DFT results

PBE0-D3(BJ) on r2SCAN+rVV10 geometries run on amorphous SiOCN (hydrogen content 11 at.%, cell composition Si₄₀O₄₀N₁₈C₁₀H₁₄), reaction Si-N + CH3OH → Si-OCH3 + H-N of one molecule with one Si-N bond, cleavage of one 1.74 Å bond selected for a low-lying TS, attacked Si coordinated to 1 O and 3 N, departing N to 3 Si at 110° and 115° relative to the cleaved bond (remark: the same calculation in r2SCAN+rVV10 missed its lab check on reaction energies; the glass is a bond-switching model; the attacked bond doesn't fully break) finished: energy of reaction from the separated gas molecule and glass, negative when energetically favored = -0.18 eV
rev-vdW-DF2 run on process Mo(NH₃)I₃(a) → Mo(NH₂)(HI)I₂(a) on a β-Mo₂N(001) slab terminated by Mo/N (remark: this method puts whole depositions too far uphill; close to its periodic image, so may depend on the cell's size) finished: reaction energy relative to isolated adsorbed species, without coadsorbate interactions = 0.79 eV
optB88-vdW//rev-vdW-DF2 run on the reaction Al(CH3)3Cl* + NiCl* → Al(CH3)2Cl* + Ni(CH3)Cl* on Ni(111) (remark: this method puts whole depositions too far uphill; a bond is so stretched that an adsorbate may be little more than its pieces; a pose with a barely broken bond is lower) finished: reaction energy relative to isolated adsorbed species, without coadsorbate interactions = -0.49 eV
r2SCAN+rVV10//rev-vdW-DF2 run on reaction Mo((CH3)3CN)Cl2* → Mo((CH3)3CN)Cl* + Cl* on Mo(110) (remark: this method puts whole depositions too far uphill; a bond is so stretched that an adsorbate may be little more than its pieces) finished: reaction energy relative to isolated adsorbed species, without coadsorbate interactions = -0.76 eV
r2SCAN+rVV10//rev-vdW-DF2 run on CNH(ads) → CN(ads) + H(ads) on Al-terminated Ni₂Al₃(101̄1) (remark: not checked against measurements) finished: reaction energy relative to isolated adsorbed species, without coadsorbate interactions = -0.07 eV
HSE06-D3(BJ)//r2SCAN+rVV10 with a ωB97M-V cluster correction run on Si0.5Ge0.5(100)-(2×1), with one H on each dimer atom, etch step H(g) → H (on its neighbour Si), with the surface's Ge-Si parted (the first reaction of H• near the Ge-Si back bond of (*Si)2(*SiH)GeH), near the site: one Si atom starts bonded to Si at 2.35, Ge at 2.38, Ge at 2.40, Ge at 2.41 Å, 1.22 nm² cell (remark: not checked against measurements; one random arrangement of the alloy) finished: reaction energy from the separated reactants to the product = -1.14 eV
r2SCAN+rVV10 run on bare bixbyite In2O3(111), reaction MoO2Cl2 → MoO2Cl* + Cl* (dissociative adsorption), periodic surface cell, 1.78 nm² (remark: not checked against measurements; the product has a lower form) finished: reaction energy relative to the separated reactants = -2.72 eV, energy of reaction from isolated reactants to product, at the best site identified = -3.22 eV
r2SCAN+rVV10 run on α-cristobalite SiO2(101) with 4.9 single silanols per nm², reaction Zr-O-H* + SiH3(NiPr2) → Zr-O-SiH3* + HNiPr2 (next cycle's ligand exchange; following O-H* + ZrCl4 → O-ZrCl3* + HCl and then O-ZrCl3* + H2O → O-ZrCl2(OH)* + HCl and then O-ZrCl2(OH)* + H2O → O-ZrCl(OH)2* + HCl and then O-ZrCl(OH)2* + H2O → O-Zr(OH)3* + HCl; the grafted Zr is bonded to one O and one OH of the surface), 1.63 nm² cell (remark: not checked against measurements; the by-product is still bonded) finished: ΔE (separated reactants → adsorbed products, before desorption) = -1.49 eV, E_des of the gas-phase product = 0.70 eV
optB88-vdW//rev-vdW-DF2 run on surface step SiH₂I₂* → SiHI₂* + H* on the Ni termination of δ-Ni₂Si(100) (cell axes b < a < c) covered beforehand with 5.7 CO per nm², cell cross-section 1.05 nm^2 (remark: not checked against measurements; the layer rearranges into a higher form than its reference, and a lower one may exist; it may split as it lands) finished: reaction energy relative to isolated adsorbed species, without coadsorbate interactions = -0.22 eV
rev-vdW-DF2 on r2SCAN+rVV10 geometries run on glassy GeO₂, reaction Ge-O + NH3 → Ge-NH2 + H-O of one molecule with one Ge-O bond, attack at the Ge of one GeO4 unit, 1.77 Å bond taken as typical, leaving O shared by 2 Ge with a bridging angle of 113° (remark: the same calculation in r2SCAN+rVV10 missed its lab check on reaction energies; a learned potential made the glass; other bonds change too; the attacked bond doesn't fully break) finished: energy of reaction from the separated gas molecule and glass, negative when energetically favored = 0.28 eV
RPBE//rev-vdW-DF2 run on reaction CN* → C* + N* on Al-terminated D023-ZrAl3(110) (remark: not checked against measurements) finished: reaction energy relative to isolated adsorbed species, without coadsorbate interactions = -0.07 eV
r2SCAN+rVV10 run on glassy Hf₂Si₂O₅N₂, reaction Si-O + NH3 → Si-NH2 + H-O of one molecule with one Si-O bond, cleaving one typical 1.6 Å bond, attacked Si center with 2 O and 2 N ligands, leaving O linked to 1 Si and 2 Hf, angles to the bond at the leaving atom 94° and 154° (remark: this method missed its lab check on reaction energies; a learned potential made the glass; other bonds change too; the search is unsure in glasses with a metal) finished: energy of reaction from the separated gas molecule and glass, negative when energetically favored = 0.85 eV
rev-vdW-DF2//r2SCAN+rVV10 run on TiN(100) surface, no adsorbates or surface termination groups, reaction AlCl3 → AlCl2* + Cl* (dissociative adsorption), periodic surface cell, 1.16 nm² (remark: not checked against measurements) finished: reaction energy relative to the separated reactants = -1.85 eV
rev-vdW-DF2 run on reaction N2H4* → 2 NH2* on Ir(211) precovered with 1.6 (MeCp) per nm², cell cross-section 1.82 nm^2 (remark: not checked against measurements) finished: reaction energy relative to isolated adsorbed species, without coadsorbate interactions = -2.48 eV
r2SCAN+rVV10//rev-vdW-DF2 run on the reaction N2* → 2 N* on Mo/Si-terminated tetragonal MoSi2(110) (remark: not checked against measurements) finished: reaction energy relative to isolated adsorbed species, without coadsorbate interactions = -2.17 eV
rev-vdW-DF2 run on the reaction HCOOH* → HCO* + OH* on Ru(10-15) precovered with 1.2 dmbd per nm², 1.69 nm² cell, dmbd: 2,3-dimethylbutadiene (remark: not checked against measurements; an adsorbed state may be short-lived) finished: reaction energy relative to isolated adsorbed species, without coadsorbate interactions = -1.14 eV